| Formula | Case | Theory | Remark | Result |
|---|---|---|---|---|
| amorphous In-Ga-Zn oxide (In:Ga:Zn = 1:3:2) | Ga atom (bonded to 5 O; to 4 O without the defect; 3.57 Å from the defect) at an O vacancy holding one H (charge -1; as H on metal; the missing O was bonded to 1 In, 1 Ga and 2 Zn; nearest metals Ga at 1.5 Å, Zn at 1.9 Å, Zn at 2.6 Å, In at 2.7 Å and Ga at 3.6 Å) | DFT-r2SCAN | such values missed their lab check; a learned potential made the glass; it may ionize in a larger cell; metals trap two of the electrons, and in HSE06 such forms are almost never as stable as charge +1 | C_Q (e²qQ/h) of ⁷¹Ga 12.3 MHz; asymmetry parameter η of the electric field gradient tensor 0.71 |
| InGaZnO₄ in the amorphous state | Ga atom (bonded to 5 O; 3.45 Å from the defect) at an O vacancy holding one H (charge -1; as H on metal; the missing O was bonded to 2 Ga and 1 Zn; nearest metals In at 2.0 Å, In at 2.1 Å, In at 2.4 Å, Ga at 2.8 Å and Ga at 3.5 Å) | HSE06 on r2SCAN geometries | such values missed their lab check; a learned potential made the glass; it may ionize in a larger cell; metals trap two of the electrons, and in HSE06 such forms are almost never as stable as charge +1 | C_Q (e²qQ/h) of ⁷¹Ga -13.8 MHz |
| amorphous Ga-Zn-O with Ga:Zn = 2:1 | Ga atom (bonded to 4 O; 2.52 Å from the defect) at interstitial H (charge -1; as a hydroxyl; nearest metals Ga at 2.5 Å, Ga at 2.5 Å, Zn at 2.9 Å, Ga at 3.0 Å and Ga at 3.2 Å) | DFT-r2SCAN | such values missed their lab check; a learned potential made the glass; metals trap two of the electrons, and in HSE06 such forms are almost never as stable as charge +1; includes a lasting rearrangement of the glass; the sign means little, as η is near 1 | C_Q (e²qQ/h) of ⁷¹Ga 14.6 MHz; asymmetry parameter η of the electric field gradient tensor 0.91 |
| amorphous In-Ga oxide (In:Ga = 3:1) | Ga atom (bonded to 5 O; 2.67 Å from the defect) at interstitial H (charge +1; as a hydroxyl; nearest metals In at 2.4 Å, Ga at 2.7 Å, In at 2.7 Å, In at 2.8 Å and In at 2.9 Å) | DFT-r2SCAN | such values missed their lab check; a learned potential made the glass; the sign means little, as η is near 1 | C_Q (e²qQ/h) of ⁷¹Ga -7.9 MHz; asymmetry parameter η of the electric field gradient tensor 0.92 |
| amorphous In-Ga oxide (In:Ga = 1:5) | Ga atom (bonded to 4 O at 1.86 to 1.91 Å), defect-free, quenched sample 1 | DFT-r2SCAN | such values missed their lab check; a learned potential made the glass | C_Q (e²qQ/h) of ⁷¹Ga 12.3 MHz; asymmetry parameter η of the electric field gradient tensor 0.06 |
| amorphous In-Ga-Zn-O (In:Ga:Zn = 3:1:1) | Ga atom (bonded to 5 O at 1.90 to 2.05 Å), quenched structure 1, no defects | HSE06 on r2SCAN geometries | such values missed their lab check; a learned potential made the glass | C_Q (e²qQ/h) of ⁷¹Ga 16.7 MHz |
| amorphous In-Ga-Zn oxide (In:Ga:Zn = 1:3:6) | Ga atom (bonded to 4 O; 3.29 Å from the defect) at an O vacancy (charge +2; the missing O was bonded to 1 In and 2 Zn; nearest metals In at 2.1 Å, Zn at 2.3 Å, Zn at 3.0 Å, Ga at 3.3 Å and Zn at 3.4 Å) | HSE06 on r2SCAN geometries | such values missed their lab check; a learned potential made the glass | C_Q (e²qQ/h) of ⁷¹Ga -14.5 MHz |
| amorphous In-Ga-Zn oxide (In:Ga:Zn = 5:1:3) | Ga atom (bonded to 4 O; 2.73 Å from the defect) at interstitial H (charge -1; as a hydroxyl; nearest metals Zn at 2.4 Å, Zn at 2.4 Å, In at 2.7 Å, In at 2.7 Å and Ga at 2.7 Å) | DFT-r2SCAN | such values missed their lab check; a learned potential made the glass; it may ionize in a larger cell; metals trap two of the electrons, and in HSE06 such forms are almost never as stable as charge +1; the sign means little, as η is near 1 | C_Q (e²qQ/h) of ⁷¹Ga 13.9 MHz; asymmetry parameter η of the electric field gradient tensor 0.91 |